{"compound": "an O vacancy near the interface of amorphous SiO2 on β-Ga2O3(-201)", "system": "1.7 Å into the β-Ga2O3 from interface 1, at a site bonded to 3 Ga", "method": "HSE06", "remark": "one site in one model", "net spin moment (charge state 0) [μB]": 0.00, "shortest distance across the vacancy, Ga-Ga (charge state 0) [Å]": 2.68}
{"compound": "C replacing O, plus added H, near the interface of an amorphous HfO2 layer on amorphous In3GaZn2O8", "system": "2.5 Å into the amorphous In3GaZn2O8 from interface 1", "method": "HSE06", "remark": "one site in one model", "net spin moment (charge state +1) [μB]": 0.00}
{"compound": "C on O's site with added H near the interface of amorphous SiO2 on amorphous InGaZnO4 (model 2)", "system": "3.4 Å into the amorphous InGaZnO4 from interface 2", "method": "HSE06", "remark": "one site in one model", "net spin moment (charge state +3) [μB]": 0.00}
{"compound": "isolated F atom on free-standing pristine single-layer 1H-WSe2", "system": "where it lands", "method": "RPBE-D3(0) on r2SCAN+rVV10 geometries", "net spin moment [μB]": 1}
{"compound": "interstitial O near the Si2N2O/Si(001) interface", "system": "4.4 Å into the amorphous Si2N2O from interface 1, bonded to 2 Si at charge 0, bonded to 3 Si at charge -2", "method": "HSE06", "remark": "one site in one model", "net spin moment (charge state -2) [μB]": 0.00, "length of the O atom's shortest bond, to Si (charge state -2) [Å]": 1.647, "intrinsic atomic orbital (IAO) charge of the O atom (charge state -2) [e]": -0.85}
{"compound": "near-interfacial oxygen vacancy in the HfO2/GaN(0001) system", "system": "1.5 Å into the amorphous HfO2 from interface 2, the N face, (000-1), of GaN against HfO2, at a site bonded to 3 Hf", "method": "HSE06", "remark": "one site in one model; the defect moves or rebonds away from this site", "net spin moment (charge state +2) [μB]": 0.00, "shortest distance across the vacancy, Hf-Hf (charge state +2) [Å]": 2.95}
{"compound": "Ga on As's site near the interface of Al2O3 on In0.5Ga0.5As(110)", "system": "5.1 Å into the In0.5Ga0.5As from interface 1, the upper (110) face of In0.5Ga0.5As against Al2O3, at a site bonded to 2 Ga + 2 In", "method": "HSE06", "remark": "one site in one model", "net spin moment (charge state -2) [μB]": 0.00, "length of the Ga atom's shortest bond, to Ga (charge state -2) [Å]": 2.383, "intrinsic atomic orbital (IAO) charge of the Ga atom (charge state -2) [e]": -0.46}
{"compound": "interstitial H near the interface of HfO2/SiO2 on Si(001)", "system": "1.4 Å into the amorphous SiO2 from interface 1, the upper (001) face of Si against SiO2, bonded to 2 Si at charge +1, bonded to 1 Si at charge -1", "method": "HSE06", "remark": "one site in one model; its rebonding leaves an atom further out short of a bond", "net spin moment (charge state -1) [μB]": 0.00, "length of the H atom's shortest bond, to Si (charge state -1) [Å]": 1.497, "intrinsic atomic orbital (IAO) charge of the H atom (charge state -1) [e]": -0.19}